First-principles data

- amorphous In-Ga-Zn oxide (In:Ga:Zn = 2:2:1), Ga atom (bonded to 4 O; 3.61 Å from the defect) at interstitial H (charge -1; as H on metal; nearest metals Zn at 1.6 Å, In at 1.9 Å, In at 3.0 Å, Zn at 3.3 Å and Zn at 3.3 Å): LAK on r2SCAN geometries (remark: such values missed their lab check; a learned potential made the glass; usually not the lowest form at this charge; includes a lasting rearrangement of the glass) C_Q(⁷¹Ga) 21.3 MHz
- amorphous HfO2 with 6.7 F per nm², ligand transfer F* + SiHCl(CH3)2 → Cl* + SiHF(CH3)2, which hands Cl to a top Hf atom (originally bonded to 5 F and 1 O), 1.19 nm² cell: r2SCAN+rVV10 (remark: one patch of a glass that a learned potential made; the surface is metastable, as it has a lower form) TS Bader partial charge on the reacting Hf atom 2.80 e, TS Bader partial charge on the reacting F atom -0.83 e, TS Bader partial charge on the reacting Si atom 2.93 e, TS Bader partial charge on the reacting Cl atom -0.70 e
- AlN in the NaCl (B1) structure containing 4.17% lithium and 4.17% vanadium on the metal sites, stress-free, one quasi-random Al44Li2V2N48 cell: r2SCAN+rVV10 (remark: not checked against measurements) a-axis length 4.045 Å
- coherent rutile TiO2/SiO2 multilayer with periodic (001) stacking, 3 and 3 cation planes in turn, stress-free, space group Amm2, the ideal rutile cell's axes a ≤ b, single domain at 0 K and fixed strain: r2SCAN+rVV10 with PBEsol's Born charges and ε∞ (remark: this method missed its lab check; the cell is polar, so this may be a frozen ferroelectric's response; undoped rutile TiO2 comes out much too soft) minimum eigenvalue of the total (electronic + ionic) dielectric tensor 21.9, middle eigenvalue of ε_static 28.0, largest principal component of the total (electronic + ionic) static dielectric tensor 53.0
- CH3NCH2/Rh(111) adsorption system: detailed balance with unit sticking on r2SCAN+rVV10//rev-vdW-DF2 (remark: the same calculation in rev-vdW-DF2 missed its lab check on binding energies; the slab's lower magnetic state isn't used) log10(k_des/s⁻¹) at 200 °C -3.0, log10(k_des/s⁻¹) at 300 °C 0.6, log10(k_des/s⁻¹) at 400 °C 3.2
- non-crystalline Ta2O5 with 4.7 surface OH groups per square nanometer, H2 adsorbed on a full inhibitor layer of trimethoxy(propyl)silane (bound by Si(nPr)(OMe)3 + H* → SiC5H13O2* + CH4O; 1.6 per nm²), 1.27 nm² cell: rev-vdW-DF2//r2SCAN+rVV10 (remark: r2SCAN+rVV10 missed its lab check on layers' densities and losses; one patch of a glass that a learned potential made; the slab has a lower form) E_ads of the molecule (negative = bound) -0.07 eV
- aqueous [Cu(NO3)2(H2O)4], octahedral, doublet, ligand bound by 2 O; ligand, in any protonation state: nitrate: B3LYP-D4/C-PCM with 12 explicit outer waters average Cu–O bond distance to the ligand 2.414 Å, average Cu–OH₂ bond length 2.006 Å, number of H-bonds donated by the solute to the outer waters 7, count of accepted hydrogen bonds from outer-sphere water 6
- two-atom system of uncharged S and Ca in free space, lowest electronic state found, spin-unrestricted: scalar-relativistic CCSD(T) (remark: less sure, as one determinant describes the pair poorly; unlike r2SCAN's) excess of α over β electrons at an interatomic distance of 1.3 Å 0.00
- wurtzite AlN doped with 16.7% Y on the cation sites, (0001) film at +1% biaxial strain, one quasi-random Al40Y8N48 cell: r2SCAN+rVV10 (remark: this method missed its lab check) ordinary component of the high-frequency dielectric tensor, E ⊥ c 4.73, electronic contribution-only relative permittivity ε_∞,33, 3 ∥ c 4.86
- CHNH2 adsorbed on Al-terminated γ-TiAl(110): rev-vdW-DF2 shortest C–Al bond length between adsorbate and surface 2.14 Å, shortest C–Ti bond length between adsorbate and surface 2.20 Å, shortest H–Ti bond length between adsorbate and surface 1.91 Å, shortest N–Al bond length between adsorbate and surface 2.05 Å, adsorbate C–H bond length 1.16 Å, adsorbate C–N bond length 1.51 Å
- N_S defect in a free-standing 1T-HfS2 monolayer: HSE06 hybrid DFT (remark: depends on the cell's size; such values missed their lab check) (0/+) level relative to the valence band maximum 0.11 eV, (0/+) level's depth below the conduction band minimum 2.07 eV, charge-state transition energy E(+1/0) on the absolute vacuum scale -6.95 eV
- (0001) surface of β-Si3N4 covered by 6.0 NH2 and 6.0 NH per nm², reaction N-SiH2Cl* + NH3 → N-SiH2(NH2)* + HCl (co-reactant's ligand exchange; following N-H* + SiH2Cl2 → N-SiH2Cl* + HCl; the grafted Si is bonded to one NH of the surface), 1.50 nm² cell: transition-state theory on r2SCAN+rVV10 (remark: this method missed its lab check on barriers; the products lie above the transition state) log k (base 10, s⁻¹) referenced to the adsorbed state, T = 300 °C 7.2, log k (base 10, s⁻¹) referenced to the adsorbed state, T = 400 °C 7.8